Calculated properties

With MS2, we obtain for HfSnO4 [P-4m2, #115] (at p = 3 GPa) a hole mass (harmonic mean over directions) of 1.464 m_e. With DFT (PBEsol), we obtain for ordered Ga0.4Sc0.6N [C2/m, #12] (biaxially strained by +2% in the (010) plane) a hole mass (harmonic mean over directions) of 0.477 m_e, an energy relative to the unstrained cell of 9.686 meV/atom and a mean in-plane stress, positive in tension of 7.310 GPa.